First-principles data

[r2SCAN+rVV10] Tl5Se2Br in I4/mcm: mean Bader effective charge QB of Tl = 0.49 e, mean Bader effective charge QB of Se = -0.89 e, mean Bader effective charge QB of Br = -0.67 e
[r²SCAN] Ac₂NpPuN₆ in P2₁/c: mean Bader effective charge QB of Ac = 2.13 e, mean Bader effective charge QB of Np = 2.29 e, mean Bader effective charge QB of Pu = 2.17 e, mean Bader effective charge QB of N = -1.45 e
[r²SCAN] Zr₆Ir₇Ga₁₆ in Fm3̄m: mean Bader effective charge QB of Zr = 1.43 e, mean Bader effective charge QB of Ir = -1.63 e, mean Bader effective charge QB of Ga = 0.18 e
[r²SCAN] KSmP2S7 in P21/c: mean Bader effective charge QB of K = 0.86 e, mean Bader effective charge QB of Sm = 1.98 e, mean Bader effective charge QB of P = 1.65 e, mean Bader effective charge QB of S = -0.88 e
[r²SCAN] Ca2Pd3ZnAl4 in P-4m2: mean Bader effective charge QB of Ca = 1.42 e, mean Bader effective charge QB of Pd = -2.43 e, mean Bader effective charge QB of Zn = -0.95 e, mean Bader effective charge QB of Al = 1.35 e
[r²SCAN] RbGdTe₂O₈ in C2/c: mean Bader effective charge QB of Rb = 0.87 e, mean Bader effective charge QB of Gd = 2.26 e, mean Bader effective charge QB of Te = 3.42 e, mean Bader effective charge QB of O = -1.25 e
[r²SCAN] Ca₂Rh₂Zn in Immm: mean Bader effective charge QB of Ca = 1.31 e, mean Bader effective charge QB of Rh = -1.27 e, mean Bader effective charge QB of Zn = -0.09 e
[r²SCAN] Ca₂Pd₆B in P4/mmm: mean Bader effective charge QB of Ca = 1.35 e, mean Bader effective charge QB of Pd = -0.47 e, mean Bader effective charge QB of B = 0.12 e
[r²SCAN] SmCoC₂ in Cc: mean Bader effective charge QB of Sm = 1.74 e, mean Bader effective charge QB of Co = 0.15 e, mean Bader effective charge QB of C = -0.95 e
[r²SCAN] Mn₄AuGaN₂ in P6̄m2: mean Bader effective charge QB of Mn = 1.08 e, mean Bader effective charge QB of Au = -0.71 e, mean Bader effective charge QB of Ga = -0.41 e, mean Bader effective charge QB of N = -1.60 e
[r2SCAN+rVV10] Sr2SnSe5 in P21212: mean Bader effective charge QB of Sr = 1.52 e, mean Bader effective charge QB of Sn = 1.30 e, mean Bader effective charge QB of Se = -0.87 e
[r2SCAN+U+rVV10] CsMnFeCl₆ in P312: mean Bader effective charge QB of Cs = 0.90 e, mean Bader effective charge QB of Mn = 1.46 e, mean Bader effective charge QB of Fe = 1.70 e, mean Bader effective charge QB of Cl = -0.68 e
[r²SCAN] TaMoPt₆ in Pmm2: mean Bader effective charge QB of Ta = 1.86 e, mean Bader effective charge QB of Mo = 1.28 e, mean Bader effective charge QB of Pt = -0.52 e
[r²SCAN] AuSbO₃ in C2/m: mean Bader effective charge QB of Au = 0.52 e, mean Bader effective charge QB of Sb = 3.03 e, mean Bader effective charge QB of O = -1.18 e
[r²SCAN] Zn2InGa2 in P4/mbm: mean Bader effective charge QB of Zn = -0.01 e, mean Bader effective charge QB of In = 0.16 e, mean Bader effective charge QB of Ga = -0.07 e
[r²SCAN] KSc(SO₄)₂ in P3̄m1: mean Bader effective charge QB of K = 0.91 e, mean Bader effective charge QB of Sc = 2.24 e, mean Bader effective charge QB of S = 4.14 e, mean Bader effective charge QB of O = -1.43 e
[r²SCAN] AgIrVO₆ in P3̄1c: mean Bader effective charge QB of Ag = 1.04 e, mean Bader effective charge QB of Ir = 2.19 e, mean Bader effective charge QB of V = 2.31 e, mean Bader effective charge QB of O = -0.92 e
[r2SCAN+rVV10] Fr₂CuCrS₄ in Fddd: mean Bader effective charge QB of Fr = 0.84 e, mean Bader effective charge QB of Cu = 0.55 e, mean Bader effective charge QB of Cr = 1.34 e, mean Bader effective charge QB of S = -0.89 e
[r²SCAN] Ca₂IrSn₂ in C2/m: mean Bader effective charge QB of Ca = 1.39 e, mean Bader effective charge QB of Ir = -1.66 e, mean Bader effective charge QB of Sn = -0.56 e
[r²SCAN] Li₇AuN₂ in Cmmm: mean Bader effective charge QB of Li = 0.85 e, mean Bader effective charge QB of Au = -1.24 e, mean Bader effective charge QB of N = -2.37 e
[r²SCAN] Ti₁₀GeSb₆ in P3̄1m: mean Bader effective charge QB of Ti = 1.09 e, mean Bader effective charge QB of Ge = -1.48 e, mean Bader effective charge QB of Sb = -1.57 e
[r²SCAN] AgZn(SeO₄)₂ in C2/m: mean Bader effective charge QB of Ag = 1.16 e, mean Bader effective charge QB of Zn = 1.49 e, mean Bader effective charge QB of Se = 2.97 e, mean Bader effective charge QB of O = -1.07 e
[r²SCAN] CaLa₄Ga₅ in P4/mmm: mean Bader effective charge QB of Ca = 1.31 e, mean Bader effective charge QB of La = 1.20 e, mean Bader effective charge QB of Ga = -1.23 e
[r2SCAN+rVV10] (C4H6O6)(C4H4N2) in P1: mean Bader effective charge QB of C = 0.84 e, mean Bader effective charge QB of H = 0.33 e, mean Bader effective charge QB of O = -1.23 e, mean Bader effective charge QB of N = -1.31 e